Simulation summary

Crystal & Symmetry & System & Theory & Remark & Result \\
\hline
β-molybdenum digermanide & - & shear strain of +4.5% between the [001] and [100] directions & HSE12 & - & mean density of states in a window of roughly ±0.2 eV centred on E$_F$ 0.062 states/eV per atom; elastic strain energy 17.36 meV per atom; shear component of the stress tensor 8.373 GPa \\
RePt$_2$ & Cmcm, #63 & - & GGA-PBEsol & - & mean density of states in a window of roughly ±0.2 eV centred on E$_F$ 0.658 states/eV per atom \\
LaRhNiZn & R3m, #160 & - & GGA-PBEsol & - & mean density of states in a window of roughly ±0.2 eV centred on E$_F$ 0.594 states/eV per atom; avg. Fermi velocity v$_F$ 4.267 10⁵ m/s; isotropic shear modulus μ (Hill approximation) 31.79 GPa; Hill-averaged Young's modulus 83.24 GPa; C$_{11}$ 136.0 GPa; C$_{12}$ 27.44 GPa \\
KInSi & P$\bar{6}$m2, #187 & at the lattice parameters of KGaSi & r²SCAN & - & mean density of states in a window of roughly ±0.2 eV centred on E$_F$ 0.162 states/eV per atom; avg. Fermi velocity v$_F$ 3.358 10⁵ m/s \\
ordered ScTe$_{0.5}$Se$_{0.5}$ & P6$_3$/mmc, #194 & - & SCAN & - & mean density of states in a window of roughly ±0.2 eV centred on E$_F$ 0.394 states/eV per atom \\
Ti$_3$HfAl$_2$C$_2$ & P3m1, #156 & - & r²SCAN & - & mean density of states in a window of roughly ±0.2 eV centred on E$_F$ 0.317 states/eV per atom \\
Ge$_3$C & R3m, #160 & uniaxial [11$\bar{2}$0] strain of -0.75% & HISS & - & mean density of states in a window of roughly ±0.2 eV centred on E$_F$ 0.050 states/eV per atom \\
Zr$_4$TiCu & P4/mmm, #123 & - & optB88-vdW & - & mean density of states in a window of roughly ±0.2 eV centred on E$_F$ 1.251 states/eV per atom \\
In$_4$S$_3$ & R$\bar{3}$m, #166 & - & HSE & doubtful & mean density of states in a window of roughly ±0.2 eV centred on E$_F$ 0.260 states/eV per atom \\
Si$_3$C & P$\bar{4}$m2, #115 & - & r²SCAN & - & mean density of states in a window of roughly ±0.2 eV centred on E$_F$ 0.086 states/eV per atom \\
TaNb$_4$Mo & Cmmm, #65 & uniaxial [100] strain of -1% & vdW-DF3-opt2 & - & mean density of states in a window of roughly ±0.2 eV centred on E$_F$ 1.214 states/eV per atom \\
Al$_4$NAs$_3$ & Amm2, #38 & +2% isotropic strain within the (010) plane & r²SCAN & doubtful: the average over energy may be far from the value at the Fermi level itself, and can even change the other way & mean density of states in a window of roughly ±0.2 eV centred on E$_F$ 0.078 states/eV per atom \\
Nb$_2$Cr$_3$Mo & R$\bar{3}$m, #166 & -0.5% isotropic strain within the (0001) plane & HSE & - & mean density of states in a window of roughly ±0.2 eV centred on E$_F$ 0.564 states/eV per atom; elastic strain energy 0.675 meV per atom; average in-plane normal stress (+ tensile, − compressive) -1.736 GPa \\
Mg3GaO & Pm-3m & - & LDA & - & mean density of states in a window of roughly ±0.2 eV centred on E$_F$ 0.291 states/eV per atom \\
Sc3Ni2Zn & P4/mmm & on the lattice of Sc3Pd2Zn & GGA-PBEsol & - & mean density of states in a window of roughly ±0.2 eV centred on E$_F$ 0.714 states/eV per atom \\
AgCu$_2$AsTe$_4$ & I$\bar{4}$2m, #121 & - & MS0 & - & mean density of states in a window of roughly ±0.2 eV centred on E$_F$ 0.222 states/eV per atom \\